Crystal, Space group, Case, Method, Remark, Result
SnAuZr4C2, P-6m2, -, r²SCAN+SOC, -, DOS near EF (about ±0.4 eV) 0.490 states/eV per atom
Fe3Ni5, R3m, -, EAM (force field), -, C44 87.30 GPa; Poisson's ratio νH in the Hill approximation 0.329; vL (polycrystal) 5.817 km/s; polycrystalline shear wave velocity 2.940 km/s; Debye temperature from elastic constants 443.7 K
Co2N, -, "(100) film, about 8 Å thick, with Cu for the outermost Co", PBEsol, -, work function Φ 4.09 eV
La2RbCsO4, P-6m2, -, HSE06, -, calculated bandgap energy 4.43 eV
NiCo2FeSe6, R3, "Mg(Co) center (site 2 of 2), site fraction 1/6", r2SCAN, doubtful, DOS near EF (about ±0.4 eV) 0.511 states/eV per atom; near-EF spin polarization 0.98 %; total spin magnetic moment of the cell 10.08 μ_B; max. atomic spin moment ms 3.238 μ_B
RhMg2Sr, R3m, -, r2SCAN, -, DOS near EF (about ±0.4 eV) 0.473 states/eV per atom
ZnHg2MgS4(11-20), R3m, film thickness 8.0 Å, HSE06, -, electron affinity (EA) 4.06 eV
Sn2AuPdLa, P-1, "neutral V(La) center, 30-atom supercell, elemental reference states", HSE06, doubtful: it includes the strain energy of another functional's geometry, E_f 4.41 eV
tetragonal WO3, P4/ncc, "In(W) center, site fraction 1/8", PBEsol, -, lattice constant a 5.406 Å; lattice parameter c 7.849 Å; average distance from the dopant site to its 5 nearest neighbors 2.059 Å; ΔV/V (per-atom volumes) 5.766 %
Nb2Cu3O8, P-1, -, PBEsol, not the ground state; doubtful, DOS near EF (about ±0.4 eV) 0.296 states/eV per atom
LaK2O6At, Fm-3m, "Te(At) center, site fraction 1/4", r2SCAN, -, calculated widest band gap in the vicinity of the Fermi level 1.783 eV; calculated gap between the highest occupied and lowest unoccupied levels 0.000 eV
CsCl-type AlRu, -, "Pd(Ru) center, site fraction 1/16", HSE06, -, energy of substitution -1.50 eV
Ag2BrCl3, Pm, "sheet, 1 layer", v2-sregTM, doubtful, work function Φ 6.92 eV
PdWZr2Si4, Pm, -, PBEsol, -, DOS near EF (about ±0.4 eV) 0.393 states/eV per atom
BiMgBaH(1 0 0), P4/nmm, film thickness 9.4 Å, HSEsol, -, electron affinity (EA) 2.09 eV
LiC2HO2, P-1, "As(O) center (site 2 of 2), site fraction 1/16", GW (G₀W₀@r²SCAN), -, calculated widest band gap in the vicinity of the Fermi level 3.433 eV; calculated gap between the highest occupied and lowest unoccupied levels 3.433 eV
AlBa3N3(0001), P63/m, film thickness 11.1 Å, r2SCAN, -, VBM depth below vacuum 2.81 eV
MgHf4In5, P4/mmm, "(101) surface, 12.2 Å film", HSE06, -, DOS near EF (about ±0.2 eV) 0.547 states/eV per atom
La2Cu4GeSbP2, I212121, -, LDA, doubtful: it includes the strain energy of another functional's geometry, formation energy per atom -0.65 eV per atom
Ti6N5(1 1 0), C2/m, film thickness 4.3 Å, r2SCAN, -, work function Φ 3.35 eV
GaInTe3(0 1 0), Cc, film thickness 12.8 Å, r2SCAN, -, calculated bandgap energy 1.22 eV
La4Mg5Ca, P4/mmm, -, SevenNet-l3i5 (machine-learned potential), -, shear modulus (VRH average) 8.77 GPa; Young's modulus (Voigt–Reuss–Hill average) 24.19 GPa; C11 36.54 GPa; C12 31.71 GPa; C13 31.82 GPa; C33 37.91 GPa
NiCs2P2S6, P21/c, "Rb(Cs) center, site fraction 1/8", LDA, -, total spin magnetic moment of the cell 8 μ_B; max. atomic spin moment ms 1.198 μ_B
La3Rh9B2Ge, P-3m1, "C substituting for B, 25% C", rev-vdW-DF2, -, DOS near EF (about ±0.4 eV) 0.526 states/eV per atom
ZrTiI4, Cm, "sheet, 2 layers", HSE06+D3, -, calculated bandgap energy 0.48 eV
Al3GaIn2Sb6, Pmm2, "neutral Sb(Al) center (site 1 of 2), 48-atom supercell, elemental reference states", r2SCAN, -, E_f 1.88 eV
In6TeS2Se3, Cm, -, SG4, doubtful: it includes the strain energy of another functional's geometry, formation energy per atom -0.41 eV per atom
V4GeSiN2, P-6m2, "(11-20) surface, 4.4 Å film", HSE06, -, calculated bandgap energy 0.00 eV
CaZrSi2O7, C2, "B substituting for Si, 1 in 6", r2SCAN, -, total spin magnetic moment of the cell 1 μ_B; max. atomic spin moment ms 0.627 μ_B
Pb3SSeTe(1 0 0), C2/m, film thickness 13.0 Å, r2SCAN, -, calculated bandgap energy 0.91 eV
Au2NiMg4, R-3m, -, PET-OMat-S (machine-learned potential), -, bulk modulus B 67 GPa
Cd2HgZn2Se5, R3m, -, r2SCAN, -, volume per atom 26.4 Å³ per atom